Calculated properties

1. Sr2CuGa2As3 [P-6m2]: r2SCAN+rVV10 modulus of rigidity (G) 44 GPa, elastic modulus 107 GPa
2. CsRh4GeSiAs [P4/nmm]: r²SCAN average volume per atom 21 Å³ per atom
3. Sr3Ti4O11(010) surface [Cmmm], on: cation: r²SCAN (remark: with the H2O split) E_ads (H2O, metal/metalloid ion site) -1.16 eV, adsorption energy difference (H2O minus NH3) at a metal or metalloid cation site -0.11 eV
4. Cu8Ni4Fe3AlS16 [I-42m]: r²SCAN modulus of rigidity (G) 28 GPa, elastic modulus 76 GPa